First-principles data

Task: estimate the r2SCAN+rVV10//rev-vdW-DF2 result for the reaction Ru(EtCp)(dmpd)* → Ru(dmpd)* + (EtCp)* on Ru(10-15) precovered with 5.9 CO per nm² (1.69 nm² cell, dmpd: 2,4-dimethylpentadienyl) (remark: the same calculation in rev-vdW-DF2 missed its lab check on clean surfaces' barriers; any barrier to entering the layer is left out; no saddle was found on the path).
Answer: peak energy of the proposed reaction pathway with respect to the gaseous reactant -4.11 eV